Computed values

β-Si3N4 (P63/m), La on Si's site, charge -1, La relaxed off the site, like an interstitial beside a vacancy / r2SCAN + T-matrix (remark: not checked against measurements; the defect's scattering is probably a little low; a charged defect's resonance can depend on the cell's size; this method makes the pure crystal's conductivity far too high) / lowest resonance frequency in phonon scattering from the phase shifts, including broad resonances: 2.3 THz
zinc-blende BP (F-43m), Mo on B's site, neutral, 1 unpaired electron / r2SCAN + T-matrix (remark: not checked against measurements; leaves out scattering by the defect's spin or reorientation; rough, as its electronic state depends on the k-points) / lowest resonance frequency in phonon scattering from the phase shifts, including broad resonances: 3.5 THz
4H-silicon carbide, zinc substitutional on carbon, 4H, C(h) site, q = -1, S = 1/2 / PBEsol (partly with r2SCAN force constants) + T-matrix (remark: not checked against measurements; the defect's scattering is probably a little low; a charged defect's resonance can depend on the cell's size; leaves out scattering by the defect's spin or reorientation; rough, as its electronic state depends on the k-points; sensitive to a small gap between the defect's levels) / lowest resonance frequency in phonon scattering from the phase shifts, including broad resonances: 3.5 THz
aluminum nitride (AlN), zirconium substitutional on aluminum, charge state +1 / PBEsol (partly with r2SCAN force constants) + T-matrix (remark: not checked against measurements; the defect's scattering is probably a little low; a charged defect's resonance can depend on the cell's size) / lowest resonance frequency in phonon scattering from the phase shifts, including broad resonances: 3.9 THz
rutile tin dioxide (P42/mnm, No. 136), nitrogen substitutional on oxygen, neutral charge state with 1 unpaired electron / HSE06 (partly with r2SCAN force constants) + T-matrix (remark: not checked against measurements; leaves out scattering by the defect's spin or reorientation) / lowest resonance frequency in phonon scattering from the phase shifts, including broad resonances: 8.6 THz
gallium arsenide (GaAs), aluminum substitutional on gallium, neutral charge state / PBEsol (partly with r2SCAN force constants) + T-matrix (remark: not checked against measurements) / lowest resonance frequency in phonon scattering from the phase shifts, including broad resonances: 3.2 THz
bixbyite In2O3 (Ia-3), Ba on In's site, S6-symmetric In site, charge -1 / HSE06 (partly with r2SCAN force constants) + T-matrix (remark: not checked against measurements; the defect's scattering is probably a little low; a charged defect's resonance can depend on the cell's size; rough, as an atom is too loosely held to be harmonic) / lowest resonance frequency in phonon scattering from the phase shifts, including broad resonances: 0.96 THz
wurtzite GaN (P63mc), Cl on N's site, charge +2 / r2SCAN + T-matrix (remark: not checked against measurements; the defect's scattering is probably a little low; a charged defect's resonance can depend on the cell's size) / lowest resonance frequency in phonon scattering from the phase shifts, including broad resonances: 3.2 THz
wurtzite beryllium oxide (P63mc, No. 186), boron substitutional on beryllium, net charge -1, off-centre B in the optimised geometry / r2SCAN + T-matrix (remark: not checked against measurements; the defect's scattering is probably a little low; a charged defect's resonance can depend on the cell's size) / lowest resonance frequency in phonon scattering from the phase shifts, including broad resonances: 5.0 THz
BN (F-43m), C on B's site, charge -1, C relaxed off the site / r2SCAN + T-matrix (remark: not checked against measurements; the defect's scattering is probably a little low; a charged defect's resonance can depend on the cell's size) / lowest resonance frequency in phonon scattering from the phase shifts, including broad resonances: 12 THz
ZnInGaO4 (R3m), Pt on Ga's site, ordered model, neutral, 1 unpaired electron / HSE06 (partly with r2SCAN force constants) + T-matrix (remark: not checked against measurements; leaves out scattering by the defect's spin or reorientation; the real, disordered material conducts heat much less well) / lowest resonance frequency in phonon scattering from the phase shifts, including broad resonances: 2.0 THz
carbon (C) (Fd-3m, No. 227), interstitial iron atom, neutral defect with 2 unpaired electrons / HSE06 (partly with r2SCAN force constants) + T-matrix (remark: not checked against measurements; leaves out scattering by the defect's spin or reorientation; from a small supercell, whose images affect the defect strongly) / lowest resonance frequency in phonon scattering from the phase shifts, including broad resonances: 5.9 THz
silicon (Si), interstitial potassium atom, charge state +1 / r2SCAN + T-matrix (remark: not checked against measurements) / lowest resonance frequency in phonon scattering from the phase shifts, including broad resonances: 7.2 THz
indium arsenide (InAs), interstitial silicon atom, charge state +2 / HSE06 (partly with r2SCAN force constants) + T-matrix (remark: not checked against measurements; the defect's scattering is probably a little low; a charged defect's resonance can depend on the cell's size) / lowest resonance frequency in phonon scattering from the phase shifts, including broad resonances: 2.4 THz
diamond-cubic Ge (Fd-3m), B on Ge's site, charge -1 / HSE06 (partly with r2SCAN force constants) + T-matrix (remark: not checked against measurements; from a small supercell, whose images affect the defect strongly) / lowest resonance frequency in phonon scattering from the phase shifts, including broad resonances: 3.9 THz